Calculated properties

Q: What does r²SCAN give for the (10-1) surface of Ba2YAlO5 in P21/c (ending in half a plane of Ba over Ba, O, O, YO2, Al2O2, YO2, O, O, Ba and 2 Ba)?
A: The surface energy is 0.95 J/m².

Q: What does r2SCAN+U give for the (110) surface of ScZrMoO6 in P42nm (ending in O over 2 O)?
A: The surface energy is 0.90 J/m².